Simulation summary

Ge5SnN8 (space group Pm), neutral N vacancy (site 5 of 8), 28-atom cell, from the pure elements by DFT (LDA) (remark: doubtful: it includes the strain energy of another functional's geometry) → E_form 1.58 eV
MgCdZnO3 (space group P3m1) by MACE-MPA-0 (machine-learned potential) → incompressibility 146 GPa
nickel monosilicide (NiSi), (010) film, ~10 Å thick by PW91 → DOS within ~0.2 eV of EF 0.353 states/eV per atom
MgCd2ZnS4 (space group P3m1), substitutional gallium on the zinc site, substitution level 1/4 by DFT (r2SCAN) (remark: doubtful: it includes the strain energy of another functional's geometry) → substitution energy 1.39 eV
MnP-type CrP (space group Pnma), (001) surface, 8.8 Å film by DFT (r2SCAN) (remark: doubtful: it includes the strain energy of another functional's geometry) → E_surf 2.45 J/m2
BiNbTe4 (space group Pmn2_1) by PBE+D3(BJ) → heat of formation -0.18 eV per atom
GaAlPSb (space group R3m) by DFT-PBE → second-order elastic constant C33 126.5 GPa, second-order elastic constant C44 31.57 GPa, Hill-averaged Poisson ratio 0.246, Vickers hardness HV from an empirical formula 5.584 GPa, speed of sound (longitudinal, polycrystalline) 5.163 km/s, transverse sound velocity vt of the polycrystalline aggregate 2.996 km/s
InGaTe2 (space group I4/mcm) by DFT-PBEsol → calculated energy gap 0.00 eV
InGaAsBi (space group R3m), (11-20) facet, film 6.7 angstroms in thickness by DFT-PBE → nearest-neighbor distance averaged over all atoms 2.608 Å, slab thickness d between the centres of the outermost atoms 5.107 Å, shortest nearest-neighbor distance 2.465 Å
Ta2W2Mo (space group Fmm2) by PET-MAD-S 1.6 (machine-learned potential) → heat of formation -0.03 eV per atom
Ni3Sn2 (space group Pnma), (001) facet, film 12.3 angstroms in thickness by DFT (r2SCAN) → E_vac − EF 4.68 eV
Bi3SbTe6 (space group Cm), substitutional bromine on the tellurium site (site 3 of 6), substitution level 1/18 by DFT (LDA) (remark: doubtful: it includes the strain energy of another functional's geometry) → substitution energy -0.63 eV
monoclinic chromium(III) chloride by rev-vdW-DF2 → electron effective mass m* 1.93 m_e
V2O2ClBr (space group Pmm2), sheet, 2-layer-thick film by PBE+D3(BJ) → D(EF) 0.820 states/eV per atom, spin polarization near the Fermi level 100 %, highest spin magnetic moment among all atomic sites 1.914 μB
Sn4S3Se5 (space group Pm), substitutional bismuth on the sulfur site (site 1 of 3), substitution level 1/6 by PBE+D3(BJ) (remark: doubtful) → substitution energy 1.29 eV
Pt2Ni (space group P-3m1), (0001) facet, film 12.9 angstroms in thickness by DFT-PBE → calculated energy gap 0.00 eV